hydroxyl-covered β-Ga2O3(010) slab with 5.8 terminal and 5.8 bridging OH per nm² of surface, surface Ga atom (bonded to 4 O, and to O of the adsorbate; 1.9 Å below the adsorbate-free surface's top heavy atom) beside the adsorbed product of the step OH* + MeOH → OMe* + H2O, θ = 0.73 nm⁻² by r2SCAN+rVV10 (remark: the product may have lower forms) -> shortest bond length Ga-O 1.88 Å, longest bond length Ga-O 2.06 Å, bond length Ga-O (to the adsorbate) 1.86 Å
OH-terminated amorphous InGaZnO4 (6.9 OH nm⁻²), surface Ga atom (bonded to 4 O, and to F of the adsorbate; 1.1 Å below the adsorbate-free surface's top heavy atom) beside the adsorbed product of the step O-H* + O-MoF5* → (O)2MoF4* + HF (earlier: MoF6 binds at O-H and loses F as HF), θ = 0.86 nm⁻² by r2SCAN+rVV10 (remark: one small patch, and a learned potential made the glass; the surface is metastable, as it has a lower form; the product may have lower forms) -> shortest bond length Ga-O 1.83 Å, longest bond length Ga-O 2.08 Å, bond length Ga-F (to the adsorbate) 1.89 Å